Computed values

* tetragonal ordered Hf₀.₅Ti₀.₅O₂ in I4̄m2, (100) facet, 3.9 Å film: LDA+U (remark: doubtful: it includes the strain energy of another functional's geometry) γ_surf 1.0 J/m2
* rhombohedral TiTaCo₈Cu₂ in R3m: GGA-PBEsol D(E) averaged from about 0.4 eV below to about 0.4 eV above E_F 1.250 states/eV per atom, spin polarisation near the Fermi level -47.73 %, largest on-site spin moment 0.973 Bohr magnetons
* orthorhombic ordered Hf₀.₅Zr₀.₅O₂ in Cmmm, (100) facet, 6.9 Å film: rev-vdW-DF2 (remark: doubtful: the cell isn't fully relaxed) ionisation energy 7.6 eV
* rhombohedral Ti₂Pt₂AlP in R3m, Au_Pt (next to 1 Al, 3 P and 4 Ti), 1 in 8: r²SCAN calculated widest DOS gap near the Fermi level E_F 0.897 eV, calculated gap between the highest occupied and lowest unoccupied levels 0.000 eV
* BeCd4Se2Te3 in Cm, (010) surface, 4.3 Å film: LAK (remark: doubtful: it includes the strain energy of another functional's geometry) γ_surf 0.2 J/m2
* rhombohedral ScSbSe₂Te in R3m: DFT-LDA lowest optical-branch frequency at the BZ center (negative for an imaginary mode) 52.97 cm^-1
* monoclinic Al₈Te₂Se₃S₃ in Cm, sheet, 2 layers: rev-vdW-DF2 calculated E_g 1.2 eV
* HfZrSiGeO8 in I-4m2: MS2 (remark: doubtful: it includes the strain energy of another functional's geometry) formation energy from the elements -2.9 eV/atom
* W2MoSi6 in C222, (001) surface, 6.6 Å film: r2SCAN+rVV10 vacuum work function 4.3 eV
* orthorhombic BaCeO₃ in Pnma, (001) facet, 6.2 Å film: r²SCAN ionisation energy 5.0 eV
* orthorhombic SnGeSi in Imm2: GGA-PBE calculated E_g 0.0 eV
* hexagonal ZrTe in P6̄m2, (112̄0) facet, 3.8 Å film: GGA-PBE D(E) averaged from about 0.2 eV below to about 0.2 eV above E_F 1.419 states/eV per atom
* fcc Ir in Fm-3m, (110) surface, 5.5 Å film: GGA-PBE γ_surf 3.0 J/m2
* beta-Sn, (110) facet, 6.2 Å film: RPBE (remark: doubtful: it includes the strain energy of another functional's geometry) γ_surf 0.5 J/m2; vs measured: Sn (I41/amd): mean surface energy 0.673 J/m² (at melting point, in vacuum, zero creep)
* orthorhombic Al₂SiO₅ in Pnnm, Va_O⁰ (site 2 of 4), 32-atom cell, from the pure elements: SevenNet-0 (machine-learned potential) formation energy 6.4 eV
* rhombohedral In₄AlP₄As in R3m, (112̄0) facet, 4.1 Å film: GGA-PBE electron affinity χ 3.7 eV